1. amorphous SiOCN with 11 at.% H (Si₄₀O₄₀N₁₈C₁₀H₁₄ model), reaction Si-N + NH3 → Si-NH2 + H-N of one molecule with one Si-N bond, one representative scissile bond of 1.77 Å making angles of 119° and 122° at N, first shells: 1 O and 3 N around the attacked Si, 3 Si around the leaving N: PBE0-D3(BJ) on r2SCAN+rVV10 geometries (remark: barely checked against measurements; the glass is a bond-switching model; probably about 0.2 eV too low, to judge by coupled cluster on molecules; the highest of 2 saddles) TS energy (relative to the isolated molecule and bare glass) 2.56 eV, Ea (from the molecule's lowest state next to the bond) 3.09 eV
2. slab model of the orthorhombic Pca21 ZrO₂ (100) surface (free-standing, 6 cation layers), bulk P along [001], H₂O surface density of 1 per 26 Å² on each of the two faces: PBEsol on r2SCAN+rVV10 geometries (remark: not checked against measurements; sensitive to the arrangement of H) absolute vacuum-level difference between the two surfaces 0.00 eV
3. the reaction CH3C(CH2)CH3* → CH3C(CH2)CH2* + H* on Mo(110): RPBE//rev-vdW-DF2 ETS − EIS, with the adsorbed reactant as initial state 0.47 eV, Ea,app (from the gas-phase reactant) 0.10 eV
4. gas-phase dissociation BMe2(OMe) → BMe2 + OCH3: B2GP-PLYP-D3(BJ)//ωB97X-D3(BJ) (remark: not checked against measurements) 0 K bond dissociation energy 5.81 eV
5. β-gallium oxide, Cᵢ center, charge state +2: DFT-r2SCAN 2-atom average of the O net atomic charge (Bader) at 1.3 Å from the defect center -1.29 e, net Bader charge of one gallium atom located 2.0 Å from the centre of the defect 1.80 e, 2-atom average of the O net atomic charge (Bader) at 2.6 Å from the defect center -1.29 e, Bader charge on a single Ga atom at 2.8 Å from the defect centre, the lower of 2 distinct values there 1.90 e, average Bader charge of 2 Ga atoms 2.8 Å from the defect center (higher-valued of 2 types at that distance) 1.99 e, net Bader charge of one oxygen atom located 2.8 Å from the centre of the defect -1.30 e
6. unsupported 2-cation-layer HfO₂ (1̄11) slab cleaved from the monoclinic P21/c phase, clean slab with optimized in-plane lattice vectors, areas as cleaved: r2SCAN+rVV10 (remark: not checked against measurements; the k-mesh can miss a band edge) EA (bulk band edge, mean of both faces) 2.68 eV
7. aniline adsorbed on bare C54-TiSi2(001), coverage 0.64 per nm², intact: optB88-vdW (remark: not checked against measurements; the thin slab distorts; the surface is metastable, as it has a lower form; a bond of the surface opens) E_ads (negative for stable adsorption) -1.87 eV
8. InSb (indium antimonide) [F4̄3m, cubic], Zr_In at the (111) intrinsic stacking fault, charge state +1: HSE06 on r2SCAN geometries (VASP) (remark: not checked against measurements; uncertain by about 0.005 eV from the potential step across the fault) dopant segregation energy at the site closest to the fault plane, taken from the side of the polar fault with the lower dopant energy, negative values meaning segregation is favored -0.102 eV
9. surface step CCHCH₂CH(O)CHC* + O* → CCHCH(O)CH₂CC* + OH* on the (110) face of tungsten: harmonic transition-state theory on RPBE//rev-vdW-DF2 log10 of the forward reaction rate per site in s⁻¹ at unit coverages and 200 °C -4.1, log10 of the forward reaction rate per site in s⁻¹ at unit coverages and 300 °C -1.1, log10 of the forward reaction rate per site in s⁻¹ at unit coverages and 400 °C 1.0, log10 of the reverse rate constant in s⁻¹ at 300 °C, per site at unit coverages 2.7
10. t-tellurium, O_Te center: r2SCAN+rVV10 with HSE06 band edges (remark: a charge may not be stable; this method missed its lab check) highest stable charge q 0.00 e, q_min (lowest stable charge state) -2 e
11. uncharged aqueous species [Cu(C₃H₆NO₂)(H₂O)], T-shaped, singlet, ligand bound by 1 amine N and 1 carboxyl O; ligand, in any protonation state: β-alaninate: B3LYP-D4/C-PCM with no outer waters bond length r(O-H) at the H bearing the most positive charge 0.971 angstrom, vibrational zero-point energy 322.5 kJ mol⁻¹, number of atoms directly bonded to the copper atom 3
12. clean ruthenium (0001) surface, reaction Hf(NMe2)4 → C8H23HfN4* + H* (by C-H scission; Hf(NMe2)4 = tetrakis(dimethylamido)hafnium) at a full inhibitor layer of benzotriazole (bound by benzotriazole → C6H5N3*; 1.9 per nm²), surface cell area 1.57 nm²: rev-vdW-DF2//r2SCAN+rVV10 (remark: not checked against measurements) saddle-point energy relative to the isolated reactants -0.31 eV, activation barrier from the adsorbed state 0.67 eV, shift of the transition-state energy by the inhibitor, inhibited less uninhibited surface, each at its best site 2.53 eV, reaction energy from the separated reactants to the adsorbed products -0.85 eV